Simulation summary

According to r2SCAN meta-GGA, nickel gallium fluoride (NiGaF6) (R-3, rhombohedral) has a shear modulus of 47 GPa and an E of 106 GPa.
At the r²SCAN+rVV10 level, a (210)-oriented surface of titanium zinc nitride (Ti3Zn2N) (P4132, cubic) shows a WF of 3.78 eV.